With rVV10, we obtain for Mg4ZrN4 (P-43m) a hole eff. mass (directional harmonic avg.) of 1.255 m0.

With PBE+D3(BJ), we obtain for selenium disulfide (SeS2) (C2) (remark: doubtful) a hole eff. mass (directional harmonic avg.) of 0.588 m0.

Calculations on wurtzite cadmium sulfide with WC yield a hole eff. mass (directional harmonic avg.) of 0.308 m0. In experiments on it, the hole mass is 0.8 m_e (wurtzite).

Calculations on InScN2 (P-4m2) with DFT (PBEsol) yield a hole eff. mass (directional harmonic avg.) of 1.116 m0.

Calculations on h-BN (P63/mmc) with DFT-LDA (remark: doubtful) yield a hole eff. mass (directional harmonic avg.) of 1.084 m0.

Calculations on MgCd4Zn3O8 (Pm) with revTPSS (remark: doubtful: the gap is so narrow that the bands may be inverted) yield a hole eff. mass (directional harmonic avg.) of 0.205 m0.

Calculations on KLaSiS4 (P21/m) (-1% uniaxial strain along [100]) with BLYP+D3(BJ) (remark: doubtful) yield a hole eff. mass (directional harmonic avg.) of 0.739 m0.

With DFT-LDA, we obtain for scandium aluminate (ScAlO3) (P63/mmc) a hole eff. mass (directional harmonic avg.) of 1.056 m0, a VRH shear modulus G of 109.6 GPa, a Young's modulus (Voigt–Reuss–Hill average) of 282.0 GPa, a C11 of 348.4 GPa and a C12 of 161.8 GPa. Experiment gives ScAlO3 (perovskite, Pnma) a shear modulus of 140 GPa (isotropic aggregate value).

With PBE+D3(BJ), we obtain for Ge5SiP6 (Cm) (+1.2% uniaxial strain along [100]) (remark: doubtful: the gap is so narrow that the bands may be inverted) a hole eff. mass (directional harmonic avg.) of 0.279 m0.

Calculations on niobium pentoxide (Nb2O5) (Pbam) (+0.5% uniaxial strain along [010]) with WC (remark: doubtful) yield a hole eff. mass (directional harmonic avg.) of 3.836 m0.

With DFT-LDA, we obtain for a sheet of GeSe a hole eff. mass (directional harmonic avg.) of 0.280 m0.

Calculations on La3AlO6 (Amm2) with PBEsol+U (remark: doubtful) yield a hole eff. mass (directional harmonic avg.) of 5.162 m0.